Calculated properties

Compound, Case, Functional, Remark, A_iso(²⁹Si) [MHz], ²⁹Si anisotropic HFCC A_aniso (A∥ = A_iso + 2A_aniso) [MHz]
Si, "Al_Si–Ga_Si complex, charge -1, spin 1/2, about C3v symmetry, nucleus: Si with 3 Si at 2.34 to 2.35 Å and 1 Al at 2.41 Å, 4.04 Å from the atom with the most spin, mean of 3 alike", DD-PBE0 on HSE06 geometries, the isotropic part lacks core polarization, -8.14, -2.71